DFT results

SnPd5 (#12) by PET-MAD-S 1.6 (machine-learned potential) → formation energy -0.36 eV/atom
YRuSn2 (Cmcm) by r²SCAN → formation energy -0.57 eV/atom
Ni3Ir3GeSi5 (#25) by LDA (remark: doubtful: it includes the strain energy of another functional's geometry) → formation energy -0.46 eV/atom
Sc2MgB6 (#191) by mBEEF (remark: doubtful: it includes the strain energy of another functional's geometry) → formation energy -0.62 eV/atom
In3Hg2Li3SeS7 (#1) by TPSS (remark: doubtful: it includes the strain energy of another functional's geometry) → formation energy -0.74 eV/atom
Ba4Bi2S (I4/mmm) by AM05 → formation energy -1.28 eV/atom
Ca2CuGe2 (C2/m) by SOGGA (remark: doubtful: it includes the strain energy of another functional's geometry) → formation energy -0.57 eV/atom
Cu4Y4O4SeS3 (#107) by r2SCAN+rVV10 (remark: doubtful: it includes the strain energy of another functional's geometry) → formation energy -2.29 eV/atom
Hf3RhS6 (R-3) by GGA-PBEsol → formation energy -1.43 eV/atom
Sb6S4Te5 (#12), sheet, 1L by rev-vdW-DF2 (remark: doubtful: it includes the strain energy of another functional's geometry) → formation energy -0.12 eV/atom
Mn2AlSi (I4/mmm) by HSE (remark: doubtful: it includes the strain energy of another functional's geometry) → formation energy 0.03 eV/atom
C14 Cr2Ti (#194) by GGA-PBEsol → formation energy -0.10 eV/atom
HgSnS2 (#164) by SOGGA (remark: doubtful: it includes the strain energy of another functional's geometry) → formation energy -0.26 eV/atom
FeTi4 (#87) by PET-OMat-S (machine-learned potential) → formation energy -0.16 eV/atom
SnGe3Se8 (C2) by TM (remark: doubtful: it includes the strain energy of another functional's geometry) → formation energy -0.29 eV/atom
CrTi5Si2 (#115) by GGA-PBEsol → formation energy -0.45 eV/atom
MoW2Ge3Si3 (Amm2) by r²SCAN → formation energy -0.13 eV/atom
RuSrO3 (#74) by GGA-PBEsol → formation energy -1.87 eV/atom
Cd4Ca3 (#71) by HSE → formation energy -0.30 eV/atom
V2Mg3O8 (#64) by HSE → formation energy -2.69 eV/atom
GaCu2AsSe4 (#121) by HSE (remark: doubtful: it includes the strain energy of another functional's geometry) → formation energy -0.30 eV/atom
InHg2LiS4 (#31) by PBEsol+D3(BJ) (remark: doubtful: it includes the strain energy of another functional's geometry) → formation energy -0.70 eV/atom
Cd6MgZnS6Se2 (Fmm2) by LDA → formation energy -0.81 eV/atom
CoCr3 (#63) by PET-OMat-S (machine-learned potential) → formation energy 0.12 eV/atom